* Na₃LiH₈O₄Cl₄ [No. 12]: GGA-PBE polycrystalline transverse sound velocity 2.534 km/s, Debye temperature from elastic wave velocities 349.9 K
* (0001) GaAlO₃ surface [No. 148], 8.8 Å slab: SevenNet-l3i5 (machine-learned potential) specific surface energy 0.88 J/m²
* (112̄0) wurtzite GaSb surface [No. 186], 6.4 Å slab: r²SCAN electron affinity (EA) 4.43 eV; vs experiment: GaSb (zinc blende, F-43m): electron affinity = 4.06 eV
* (110) TiTaO₄ surface [No. 109], 7.1 Å slab: GGA-PBE (remark: doubtful) density of states N(E) averaged over approximately EF ± 0.2 eV 0.252 states/eV per atom, spin polarization near EF 25.91 %